Calculated properties

Ca0.5Sr0.5SnO3 (Pnma), random alloy
functional: DFT-HSE06
computed bandgap energy: 3.82 eV

C0.967Sn0.033 (Fd-3m), random alloy
functional: DFT-HSE06
computed bandgap energy: 3.58 eV

pyrite-type MnTe2 (Pa-3)
functional: r²SCAN+rVV10
computed bandgap energy: 0.00 eV

Bi2Te0.733Se2.267 (R-3m), random alloy
functional: DFT-HSE06
computed bandgap energy: 0.74 eV

V0.5Mo0.5P4 (C2/c), random alloy
functional: DFT-HSE06
computed bandgap energy: 0.98 eV

BCa3N3 (No. 123)
functional: DFT-r2SCAN
computed bandgap energy: 0.88 eV

Al3.733Sb0.267C3 (No. 166), random solid solution
functional: DFT-HSE06
computed bandgap energy: 1.34 eV

LaVxY1−xO3 (x = 0.625) (No. 62), random solid solution
functional: DFT-HSE06
computed bandgap energy: 2.69 eV

Ba4NbTaO9 (No. 176), random solid solution
functional: DFT-HSE06
computed bandgap energy: 5.33 eV

V5SiC2 (I4/mcm)
functional: DFT-r2SCAN
computed bandgap energy: 0.00 eV

(YxDy1−x)2O3 (x = 0.75) (No. 206), random solid solution
functional: DFT-HSE06
remark: 4f levels left out
computed bandgap energy: 5.61 eV

NixCu1−xWO4 (x = 0.75) (No. 13), random solid solution
functional: DFT-HSE06
computed bandgap energy: 3.16 eV

Bi2S0.75Se2.25 (No. 62), random solid solution
functional: DFT-HSE06
computed bandgap energy: 1.66 eV

GaTe1−xSx (x = 0.364) (No. 194), random solid solution
functional: DFT-HSE06
computed bandgap energy: 1.52 eV

Al3.75Ru0.25C3 (No. 166), random solid solution
functional: DFT-HSE06
computed bandgap energy: 0.97 eV

Ca2MgI6 (P-31m)
functional: r²SCAN+rVV10
computed bandgap energy: 3.83 eV

Mg2Na14Te9 (No. 147)
functional: r²SCAN+rVV10
computed bandgap energy: 2.72 eV

Ba2F6Ni (No. 139)
functional: r²SCAN+U
computed bandgap energy: 5.02 eV

Sr3V1.5Ti0.5O7 (No. 139), random solid solution
functional: DFT-HSE06
computed bandgap energy: 2.30 eV

CuAl0.625In0.375Se2 (I-42d), random alloy
functional: DFT-HSE06
computed bandgap energy: 1.57 eV

(LaxGd1−x)2O3 (x = 0.625) (No. 164), random solid solution
functional: DFT-HSE06
computed bandgap energy: 5.39 eV

Cu2CdSiSe1.5S2.5 (No. 31), random solid solution
functional: DFT-HSE06
computed bandgap energy: 2.03 eV

SbSmTe (No. 129)
functional: r²SCAN+rVV10
remark: 4f levels left out
computed bandgap energy: 0.00 eV

NbS8Ta3 (No. 166)
functional: r²SCAN+rVV10
computed bandgap energy: 0.00 eV